{"formula": "Mg2Pt6B", "sg": "P4/mmm", "xc": "r2SCAN meta-GGA", "remark": "metallic, and in good metals electrons carry most of the heat", "bulk over shear modulus": 3.38, "longitudinal sound speed [km/s]": 4.24, "transverse sound speed [km/s]": 1.95, "mean sound speed [km/s]": 2.20, "Debye temperature [K]": 267, "minimum lattice thermal conductivity [W/(m K)]": 0.75}